DFT results

Task: estimate the r2SCAN on r2SCAN+rVV10 geometries result for a surface O atom (bonded to H and 2 Hf, and to Al of the adsorbate; 0.1 Å above the adsorbate-free surface's top heavy atom) beside the adsorbed product of the step O-H* + AlCl3 → O-AlCl2* + HCl on OH-terminated m-HfO2(001) (7.6 bridging OH nm⁻²) (surface coverage 0.95 nm⁻²) (remark: the product may have lower forms).
Answer: Bader effective charge of oxygen in the ground state -1.41 e and Bader charge of O with the core hole (hole charge included) -0.88 e